## Ge$_2$SSc$_6$Te$_3$ [C2/m, #12]
DFT (r2SCAN) results
number of electrons in occupied 5s states per Te atom: 1.7
occupied Te 5s band center relative to the Fermi level: -12.32 eV
number of electrons in occupied 5p states per Te atom: 4.7
occupied Te 5p band center relative to the Fermi level: -3.92 eV
number of electrons in occupied 3p states per S atom: 4.8
occupied S 3p band center relative to the Fermi level: -5.34 eV